DFT results

According to PBEsol+D3(BJ), the (010) face of NaAlSe2 (C2/c) (13.2 Å slab) has an ionization potential of 5.9 eV. According to optB86b-vdW, the (110) face of CuGaOS (P21/c) (8.9 Å slab) has an ionization potential of 5.4 eV. According to r2SCAN, the (001) face of GdS2 (P21/c) (15.5 Å slab) has an ionization potential of 5.3 eV. At the HSE06 level, a sheet of TiSe2 shows an ionization potential of 5.4 eV. According to MS0, a neutral zirconium antisite on the hafnium site (Zr_Hf) (5-fold site) in a sheet of Hf4ZrS8Te2 (cell size N_atoms = 30) has an ionization potential of 5.3 eV. According to r2SCAN+SOC, the (100) face of GaB2As2Sb (Imm2) (7.1 Å slab) has an ionization potential of 4.7 eV. At the LDA level, the (11-20) face of CdHgZnTe3 (P3m1) (6.7 Å slab) shows an ionization potential of 5.3 eV. At the HSE12s level, the (11-20) face of Sr2CoCuP2 (P-6m2) (7.8 Å slab) shows an ionization potential of 3.4 eV. At the MS-B86bl level, a slab cut parallel to the (100) plane of PtSiS (approx. thickness 9 Å, Te instead of the outermost S) shows an ionization potential of 4.6 eV. At the LDA level, the (110) surface of HgZnO2 (I-42d) (8.8 Å film) shows an ionization potential of 6.4 eV. At the r2SCAN+rVV10 level, the (11-20) face of Y2SSeH2 (P-3m1) (9.4 Å slab) shows an ionization potential of 5.1 eV. At the HSE06 level, the (10-10) face of AuRhO2 (P63/mmc) (5.3 Å slab) shows an ionization potential of 5.3 eV. At the LDA level, the (11-20) surface of LaSF (P-6m2) (16.4 Å film) shows an ionization potential of 5.3 eV. According to r2SCAN, the (11-20) face of SrMgSe2 (R-3m) (10.3 Å slab) has an ionization potential of 4.4 eV. According to HSE06, the (010) face of Tl5BiSe4 (C2/m) (6.4 Å slab) has an ionization potential of 4.3 eV. According to PBEsol, the (100) face of melilite-type Ba2CuGe2O7 (4.2 Å slab) has an ionization potential of 4.6 eV. At the LDA level, the (100) face of CdHgZn3Se5 (Imm2) (4.1 Å slab) shows an ionization potential of 5.5 eV. At the PBEsol level, the (11-20) face of KGeO6I (P312) (5.0 Å slab) shows an ionization potential of 6.1 eV. According to HISS, the (100) face of Cs2NiBr5 (I4mm) (15.0 Å slab) has an ionization potential of 7.2 eV. According to HSEsol, the (11-20) face of CsICl6 (R-3m) (15.0 Å slab) has an ionization potential of 7.7 eV. According to SCAN, the (11-20) face of RaCa2As2 (P-3m1) (9.7 Å slab) has an ionization potential of 3.7 eV. At the HLE17 level, the (001) face of KCl2 (C2/m) (8.8 Å slab) shows an ionization potential of 8.8 eV. According to N12-SX, the (010) surface of RbGaP (C2/m) (9.9 Å film) has an ionization potential of 2.3 eV. According to HSE06, the (100) surface of KNaCdSnS4 (I-4) (10.5 Å film) has an ionization potential of 6.7 eV.